Formula & Symmetry & System & Method & Remark & Result \\
\hline
PbNbP2O8 & C2/m & on the lattice of BaNbP2O8 & GGA-PBEsol & doubtful: a missing or small moment may come from starting with too little spin, or none & average DOS within approximately ±0.4 eV of the Fermi level 0.459 states/eV per atom \\
BaMn$_2$Sb$_2$O & No. 123 & in the BaMn$_2$As$_2$O lattice & GGA-PBEsol & - & average DOS within approximately ±0.4 eV of the Fermi level 0.690 states/eV per atom; maximum phonon frequency at Γ (simulation cell) 332.4 cm-1; largest local magnetic moment (spin contribution) 2.728 μ_B \\